Calculated properties

crystal, symmetry, system, method, remark, theoretical bandgap [eV]
CuNiSi₂Ti, I-4m2, in the ZrNiCuSi₂ lattice, SG4, -, 0.00
AsS₂Sb₂, C2/m, pressurized to 1 GPa, HSE12s+SOC, -, 0.45
Cl₄Cs₂Pd, P4/mmm, -, optB88-vdW, -, 1.71
ZrNi2Zn3, P6/mmm, -, PBEsol+DMFT, -, 0.00
In2GaNSb2, P3m1, +3% biaxial strain in the (11-20) plane, HSEsol, -, 0.00
Cs₂Se₃Ti, Cmcm, under biaxial strain of +1% in the (010) plane, AM05, -, 0.98
Cl₆CsInPb, P312, uniaxial [11-20] strain of -1.6%, HSE06, -, 4.58
SrCaAlNbO6, F-43m, -, TM, -, 3.06
Cd₅S₂Se₃, R-3m, -, r2SCAN, doubtful: the gap is so narrow that the bands may be crossed or inverted, 0.14
CaScTaIr2, I-4m2, -, HISS, -, 0.00
AuZr₇, P4/mmm, -, r2SCAN, -, 0.00
Ba₃Bi₄O₉, R32, -, evGW@r²SCAN, -, 2.34